DFT results

Crystal, Symmetry, Functional, Film k at 365 nm, Index of refraction of the film at 365 nm
Ga2MgSc2, P4/mbm, "r²SCAN, with independent particles", 1.93, 2.08
Fe2Sr3O5, Immm, "r²SCAN+U with the gap of HSE06, with independent particles", 0.19, 2.31
Sc3IrC4, C2/m, "r²SCAN, with independent particles", 2.10, 2.84
Hg3AgLu4, I4/mmm, "r²SCAN+rVV10, with independent particles", 2.54, 2.08
Rh3MgO6, P2/m, "r²SCAN, with independent particles", 1.62, 2.97
Au2Mg3Ca, Pmc21, "r²SCAN, with independent particles", 2.67, 0.75
Pt3Te2, R32, "r²SCAN+rVV10, with independent particles", 2.03, 2.33
C15 ZrV2, Fd-3m, "r²SCAN, with independent particles", 3.17, 2.38
copper metavanadate (CuV2O6), P-1, "r²SCAN+U with the gap of HSE06, with independent particles", 0.00, 2.54
Y4BS3, Cmmm, "r²SCAN, with independent particles", 0.98, 2.17
MAX-phase GaTi2C, -, "r²SCAN, with independent particles", 2.32, 2.71
Ni4TiGeO8, F-43m, "r²SCAN+U with the gap of HSE06, with independent particles", 0.00, 2.23
HfThN2, R-3m, "r²SCAN, with independent particles", 0.69, 2.05
AlCoSc4, F-43m, "r²SCAN, with independent particles", 2.64, 1.85
FeWB, Pnma, "r²SCAN, with independent particles", 2.82, 2.98
Zn2La2O5, Pnma, "r²SCAN with the gap of HSE06, with independent particles", 0.00, 2.14